Simulation summary

When the etch step CCl4(g) → CCl3 (on 1 Ru) + Cl (on 1 Ru), where the CCl3 is held only through its Cl, with no bond from its C to the surface (CCl4 breaking its C-Cl bond) on unpassivated RuO2(110) surface (1.18 nm² slab cell) is calculated with r²SCAN+rVV10 (remark: r2SCAN+rVV10's magnetism here may be an artefact), the atomic charge of the reacting Ru atom at the transition state from Bader analysis is 1.77 e, the atomic charge of the reacting C atom at the transition state from Bader analysis is 0.45 e and the atomic charge of the reacting Cl atom at the transition state from Bader analysis is -0.36 e.